An ordered monolayer of the alkyne C20H38 (R-C≡CH → RCC* + ½ H2, R = octadecyl) on pristine (100) facet of Cu (4.51 molecules/nm², 2 per cell) was studied in BEEF-vdW on rev-vdW-DF2 geometries (remark: not checked against measurements), where its average reaction energy per adsorbate (uncoated surface and gas as reference, negative = favourable) equals -1.65 eV and its work function of the bare surface equals 4.73 eV.